r²SCAN+rVV10 gives an m-ZrO2 (-111) slab in vacuum (P21/c, 6 cation layers) (2 substitutional In (surface-layer Zr site) and 1 V_O per 44 Å² supercell, clean slab) (remark: not checked against measurements) a mean bond-vector displacement upon doping in cation plane 1 from the face nearest the dopants of 0.39 angstrom, a mean bond-vector displacement upon doping in cation plane 2 from the face nearest the dopants of 0.08 angstrom, a mean bond-vector displacement upon doping in cation plane 3 from the face nearest the dopants of 0.03 angstrom, a mean bond-vector displacement upon doping in cation plane 4 from the face nearest the dopants of 0.01 angstrom, a mean bond-vector displacement upon doping in cation plane 5 from the face nearest the dopants of 0.01 angstrom and a mean bond-vector displacement upon doping in cation plane 6 from the face nearest the dopants of 0.01 angstrom.
r²SCAN+rVV10 gives a (10-10)-cut slab of B4 (wurtzite, P63mc) AlN with 6 cationic layers and vacuum on both sides (bare 3×2 supercell of 92 Å² with 1 Lu substituting for Al, dopants at mid-film) (remark: not checked against measurements) a mean doping-induced bond-vector change in cation layer 1 from the surface, averaged over both faces of 0.01 angstrom, a mean doping-induced bond-vector change in cation layer 2 from the surface, averaged over both faces of 0.03 angstrom and a mean doping-induced bond-vector change in cation layer 3 from the surface, averaged over both faces of 0.05 angstrom.
r²SCAN+rVV10 predicts that a vacuum-separated HfO2 (101) slab containing 6 cation planes and constructed from the tetragonal structure (space group P42/nmc) (indexing cell: 3.6 × 3.6 × 5.2 Å, surfaces: bare, defects per 45 Å² cell: 2 Lu_Hf and 1 V_O, dopant position: outermost cation layer) (remark: not checked against measurements; the doped film is only metastable) has a mean bond-vector displacement upon doping in cation plane 1 from the face nearest the dopants of 0.41 angstrom, a mean bond-vector displacement upon doping in cation plane 2 from the face nearest the dopants of 0.42 angstrom, a mean bond-vector displacement upon doping in cation plane 3 from the face nearest the dopants of 0.11 angstrom, a mean bond-vector displacement upon doping in cation plane 4 from the face nearest the dopants of 0.04 angstrom, a mean bond-vector displacement upon doping in cation plane 5 from the face nearest the dopants of 0.02 angstrom and a mean bond-vector displacement upon doping in cation plane 6 from the face nearest the dopants of 0.02 angstrom.
r²SCAN+rVV10 gives a free-standing (-111) film of 6 cation layers cut from monoclinic (P21/c) HfO2 (bare, doped with 2 Sm for Hf and 1 O vacancy per 44 Å² cell, dopants in the outermost cation layer) (remark: not checked against measurements) a mean bond-vector displacement upon doping in cation plane 1 from the face nearest the dopants of 0.50 angstrom, a mean bond-vector displacement upon doping in cation plane 2 from the face nearest the dopants of 0.08 angstrom, a mean bond-vector displacement upon doping in cation plane 3 from the face nearest the dopants of 0.02 angstrom, a mean bond-vector displacement upon doping in cation plane 4 from the face nearest the dopants of 0.01 angstrom, a mean bond-vector displacement upon doping in cation plane 5 from the face nearest the dopants of 0.01 angstrom and a mean bond-vector displacement upon doping in cation plane 6 from the face nearest the dopants of 0.01 angstrom.
r²SCAN+rVV10 gives a vacuum-separated ZrO2 (001) slab containing 6 cation planes and constructed from the antipolar orthorhombic structure (space group Pbca) (indexing cell: 10.1 × 5.3 × 5.1 Å, surfaces: bare, defects per 53 Å² cell: 2 Y_Zr and 1 V_O, dopant position: outermost cation layer) (remark: not checked against measurements; includes a lasting rearrangement of the host) a mean bond-vector displacement upon doping in cation plane 1 from the face nearest the dopants of 0.74 angstrom, a mean bond-vector displacement upon doping in cation plane 2 from the face nearest the dopants of 0.34 angstrom, a mean bond-vector displacement upon doping in cation plane 3 from the face nearest the dopants of 0.14 angstrom, a mean bond-vector displacement upon doping in cation plane 4 from the face nearest the dopants of 0.03 angstrom, a mean bond-vector displacement upon doping in cation plane 5 from the face nearest the dopants of 0.02 angstrom and a mean bond-vector displacement upon doping in cation plane 6 from the face nearest the dopants of 0.01 angstrom.
r²SCAN+rVV10 predicts that a vacuum-separated HfO2 (101) slab containing 6 cation planes and constructed from the tetragonal structure (space group P42/nmc) (1×2 surface cell of 89 Å² with 1 Si on Hf sites in the outermost cation layer, unterminated, Miller indices referred to a 3.6 × 3.6 × 5.2 Å cell) (remark: not checked against measurements; the doped film is only metastable) has a mean bond-vector displacement upon doping in cation plane 1 from the face nearest the dopants of 0.36 angstrom, a mean bond-vector displacement upon doping in cation plane 2 from the face nearest the dopants of 0.24 angstrom, a mean bond-vector displacement upon doping in cation plane 3 from the face nearest the dopants of 0.19 angstrom, a mean bond-vector displacement upon doping in cation plane 4 from the face nearest the dopants of 0.16 angstrom, a mean bond-vector displacement upon doping in cation plane 5 from the face nearest the dopants of 0.15 angstrom and a mean bond-vector displacement upon doping in cation plane 6 from the face nearest the dopants of 0.15 angstrom.
r²SCAN+rVV10 gives a vacuum-separated Hf0.5Zr0.5O2 (001) slab containing 6 cation planes and constructed from the non-centrosymmetric orthorhombic structure (space group Pca2_1) (polarization parallel to c, Hf and Zr on alternate planes, 1×2 cell, 2 × (OH⁻ added at the polarization's positive face, H⁺ added at its negative face), 2 Y substituting Hf and 1 O vacancy per 53 Å² cell, dopants in the outermost cation layer at the polarization's negative face) (remark: not checked against measurements) an average bond-vector distortion on doping, cation layer 1 counted from the P⁺ face of 0.00 angstrom, an average bond-vector distortion on doping, cation layer 2 counted from the P⁺ face of 0.01 angstrom, an average bond-vector distortion on doping, cation layer 3 counted from the P⁺ face of 0.02 angstrom, an average bond-vector distortion on doping, cation layer 4 counted from the P⁺ face of 0.07 angstrom, an average bond-vector distortion on doping, cation layer 5 counted from the P⁺ face of 0.32 angstrom and an average bond-vector distortion on doping, cation layer 6 counted from the P⁺ face of 0.47 angstrom.